Computed values

Task: estimate the HSE06 result for F-decorated O vacancy near the interface of amorphous HfO2 on amorphous In3GaZn2O8 (0.5 Å into the a-In3GaZn2O8 from interface 2) (remark: one site in one model).
Answer: total spin magnetization in charge state +1 0.00 μ_B, nearest-neighbour distance of the F atom (F–Zn), q = +1 2.097 Å and q_IAO(F), charge state +1 -0.58 e

Task: estimate the HSE06 result for Sn replacing In, plus added H, near the interface of an amorphous HfO2 layer on amorphous In2O3 (3.0 Å into the a-In2O3 from interface 1) (remark: one site in one model).
Answer: total spin magnetization in charge state +4 0.00 μ_B

Task: estimate the HSE06 result for V_O near the interfaces of SiO2 on the two polar faces of 4H-SiC (4.0 Å into a-SiO2 from interface 1 (a-SiO2 on Si-face (0001) 4H-SiC), 2 Si neighbors) (remark: one site in one model).
Answer: total spin magnetization in charge state +1 1 μ_B, smallest Si-Si interatomic distance across the vacant site (charge state +1) 3.08 Å and largest atomic Hirshfeld spin population, on Si, charge state +1 0.68 μ_B

Q: What does HSE06 give for an N dangling bond (backed by two Si) with added H near the interface of nitrided SiO2 on Si(110) (0.2 Å into the Si from interface 2) (remark: one site in one model)?
A: The total spin magnetization in charge state 0 is 0.00 μ_B.